DFT results

| Formula | Space group | Case | Theory | Calculated direct band gap [eV] |
|---|---|---|---|---|
| zinc silicon nitride | R3m, no. 160 | +1.6% biaxial strain in (0001), no Poisson relaxation | PBE0@PBE | 2.522 |
| HfZrSnSe6 | P3m1 | - | PBE0@PBE | 2.391 |